Q: What does r²SCAN give for τ-Co23B6?
A: The bulk modulus B is 232 GPa.

Task: estimate the PBEsol result for YZr3N4 [Pm-3m].
Answer: bulk modulus B 244 GPa

Task: estimate the r2SCAN+U result for Mg3MnO4 [R-3m].
Answer: bulk modulus B 164 GPa

Task: estimate the r²SCAN result for Sc6CoNi2 [I4/mcm].
Answer: bulk modulus B 82 GPa

Q: What does r2SCAN+U give for Na4Mn2Si3O10 [C2/c]?
A: The bulk modulus B is 82 GPa.

Task: estimate the PBEsol result for MgZr8 [Cmcm].
Answer: bulk modulus B 91 GPa

Q: What does LDA give for Sc2PtSi [Amm2]?
A: The bulk modulus B is 124 GPa.

Task: estimate the PBEsol result for Ba2Ag3In [Cm].
Answer: bulk modulus B 40 GPa